DFT results

Crystal & Space group & System & Functional & Result \\
\hline
Nb4Sn8S12Se11Cl & P3m1, trigonal & - & r²SCAN+D3(BJ) & lattice constant a 7.300 Å; lattice constant c 18.22 Å \\
Sn2Si5 & C2/m, monoclinic & (0 0 1) surface plane, 9.2 Å film with H-terminated surfaces & PET-MAD-S 1.6 (machine-learned potential) & surface energy relative to the bulk and H2 molecules 0.480 J/m² \\